Simulation summary

compound & symmetry & functional & volume [Å³/atom] \\
\hline
monoclinic PtCu$_{3}$Zn & C2/m & r2SCAN meta-GGA & 12.7 \\
orthorhombic Hf$_{5}$Ga & Cmmm & PET-MAD-S 1.6 (machine-learned potential) & 20.7 \\
orthorhombic Cu$_{2}$CdHfS$_{4}$ & Fmm2 & r2SCAN meta-GGA & 21.1 \\
triclinic VCrRu$_{10}$ & P1 & MACE-MPA-0 (machine-learned potential) & 13.8 \\
rhombohedral W$_{2}$Co$_{3}$Ni$_{3}$ & R32 & EAM (force field) & 12.6 \\
tetragonal MoSiGe & I4mm & DFT (PBEsol) & 14.0 \\
monoclinic Hg4Zn4TeSSe6 & #6 & DFT (PBEsol) & 25.7 \\
monoclinic MoCrAs$_{4}$ & Cm & DFT (PBEsol) & 15.7 \\
Ag4In & R-3m & DFT (PBEsol) & 17.9 \\
tetragonal Pb$_{4}$MgS$_{3}$Se$_{2}$ & I4mm & r2SCAN meta-GGA & 26.4 \\
Co2PtNi2 & R-3m & DFT (PBEsol) & 11.7 \\
monoclinic CuNb$_{2}$Se$_{6}$ & C2/m & r2SCAN+D3(BJ)-ATM & 22.2 \\